DFT results

- ZrNBr [R-3m], (0001) surface, ending in Br over Zr: r2SCAN+rVV10 E_cleav 17.1 meV/Å^2, isotropic surface stress f (tensile positive) 0.0 N/m
- pectolite (NaCa2Si3O9H), Na-site vacancy: r2SCAN with HSE06 band edges (remark: further charges may be stable) zero-phonon line energy E_ZPL for capture of an electron by the defect with charge 0 4.85 eV, Franck-Condon shift dFC for capture of an electron by a center of charge 0 1.34 eV, mean phonon energy of the q → q − 1 electron-capture transition with q = 0 76 meV, Huang–Rhys factor S (lower bound, electron capture, q = 0) 17.6, configuration-coordinate crossing-point barrier for electron capture by the 0 charge state 2.30 eV, vertical emission energy for radiative electron capture by the 0 state 3.51 eV
- ScY3O6 [No. 148], F substituting for O, Wyckoff position 18f (0.03, 0.21, 0.4): DFT-HSE06 luminescence band width at 300 K for capture of a hole by the defect with charge 0 0.72 eV
- AgK2As3Se6 [No. 14], K-site vacancy, at (0.08, 0.12, 0.24), Wyckoff 4e, for the growth condition that minimizes the defect's E_f: r2SCAN+rVV10 with HSE06 band edges formation energy at the VBM for charge state 0 1.27 eV, formation energy at the VBM for charge state -1 1.46 eV